Simulation summary

We ran HSE06 on a Zr atom (bonded to 6 O at 2.06 to 2.21 Å and 1 F at 2.07 Å; bonded to the added F; 1.6 Å into the orthorhombic Hf0.5Zr0.5O2 from the interface) at an O vacancy with added F (charge +1; 0.7 Å into the orthorhombic Hf0.5Zr0.5O2 from the interface) in a stack of orthorhombic Hf₀.₅Zr₀.₅O₂(100)/amorphous SiO₂ stack (remark: one small model of the interface; the alloy is an ordered stand-in) and found that its IAO partial charge on Zr in the ground state is 1.64 e.